Calculated properties

PBEsol ΔSCF on r²SCAN+rVV10 geometries predicts that a C atom (in C4H10Al; bonded to 2 H, C and Al; one of 2 alike) of reacted AlEt3 (split into C4H10Al (on O) and C2H5 (on Si)) on non-crystalline SiO2 carrying 4.1 Si-CH3 terminations per nm² of surface (at a coverage of 0.69/nm²) (remark: not checked against measurements; one small patch, and a learned potential made the glass; other products may be lower) has a XPS chemical shift of C 1s with respect to C bound to 2 H, C and Al in gaseous triethylaluminium of -0.29 eV. PBEsol ΔSCF on r²SCAN+rVV10 geometries predicts that a C atom (bonded to 3 H and C; one of 3 alike) of intact adsorbed tBuCOOH on bare Ru(0001) (coverage 0.99 per nm²) (remark: not checked against measurements; the hole is probably overscreened in this small cell; a charge-transfer final state, so the main line may lie higher) has a core-level C 1s binding-energy shift (relative to C bonded to 3 H and C in gaseous tBuCOOH, after adding the adsorbate-free surface's work function) of -0.03 eV. HSE06 ΔSCF on r²SCAN+rVV10 geometries predicts that a C atom (bonded to 3 H and C; one of 2 alike) of intact adsorbed acetone on hydroxylated monoclinic HfO2(-111) surface (2.3 terminal OH/nm², 2.3 bridging OH/nm²) (at a coverage of 0.76/nm²) (remark: not checked against measurements; a bond of the surface opens) has a core-level C 1s binding-energy shift (relative to C bonded to 3 H and C in gaseous acetone) of -1.17 eV.